Calculated properties

Crystal	Symmetry	Method	Lattice parameter along the a axis [angstrom]
strontium cobalt tin oxide SrCo3Sn4O12	No. 204	PBE+U	7.841